Computed values

gaseous CuMe, name: methylcopper / binary-encounter-Bethe (BEB) theory on Hartree-Fock orbitals with an ωB97M-V threshold (remark: not checked against measurements; Hartree-Fock's electronic state may differ from DFT's) / total cross section for ionization by electron impact at 10 eV: 0.188 Å² / total cross section for ionization by electron impact at 12 eV: 0.484 Å² / total cross section for ionization by electron impact at 15 eV: 1.08 Å² / total cross section for ionization by electron impact at 20 eV: 2.23 Å² / total cross section for ionization by electron impact at 30 eV: 3.84 Å² / total cross section for ionization by electron impact at 50 eV: 5.38 Å²